monoclinic Ag₅NaBr₆ in C2/m was studied in r2SCAN+rVV10, where its calculated direct gap E_g^dir equals 1.64 eV.
Within r2SCAN + spin-orbit coupling, cubic Mn₄WSc in F4̄3m is found to have a MAE density of 5.46 MJ/m³ and an E_MCA of 0.75 meV per magnetic atom.
tetragonal AgMg₂Y₂ in I4/mmm was studied in r2SCAN, where its ρλ figure of merit along the worst transport axis equals 26.0 ×10⁻¹⁶ Ω m².
Within r2SCAN+U, monoclinic AgNi₃H₂P₃O₁₂ in C2/c is found to have an effective density of states in the valence band at 300 K of 5.9e+20 cm^-3, an E(VB) − E(VB−1) in the spin channel of the valence-band maximum of 0.00 eV and an energy distance to the opposite-spin VBM of 0.02 eV.
Within r2SCAN, Na4Zr2Ge3O12 in R-3c is found to have an abs(C_Q) for Ge of 12.3 MHz and a highest-frequency Ge NQR line of 1.98 MHz.
monoclinic Rh₇La₃As₄ in C2/m was studied in r2SCAN, where its average QTAIM atomic volume of La equals 19.3 Å^3, its average QTAIM atomic volume of Rh equals 18.1 Å^3 and its average QTAIM atomic volume of As equals 17.2 Å^3.
Within r2SCAN+rVV10, Cs2KCd2Cl7 in I4/mmm is found to have an E_above_hull of 28 meV atom⁻¹, a cohesive energy of 3.10 eV per atom and a calculated density of 3.55 g/cc.
Sc4AgAl3 in P4/mmm was studied in r2SCAN, where its V_zz(Ag) equals -1.26 ×10²¹ V/m² and its asymmetry parameter η of the Ag EFG tensor equals 0.00.
Nb4Ni4Si7 in I4/mmm was studied in r2SCAN, where its partial DOS of Nb 4d states at E_F per eV and Nb atom equals 0.94, its partial DOS of Ni 3d states at E_F per eV and Ni atom equals 0.31 and its partial DOS of Si 3p states at E_F per eV and Si atom equals 0.14.
Within r2SCAN, tetragonal SnCaRb₂O₄ in I4̄ is found to have a Sn–O nearest-neighbor distance of 1.96 Å, a Ca–O nearest-neighbor distance of 2.22 Å and a Rb–O nearest-neighbor distance of 2.82 Å.
cubic PuMgRa₂O₆ in Fm3̄m was studied in r2SCAN, where its E(VB) − E(VB−1) in the spin channel of the valence-band maximum equals 0.97 eV.
CrFeB in Ima2 was studied in r2SCAN, where its mean imaginary part of the interband dielectric function from 800 to 2500 nm equals 47.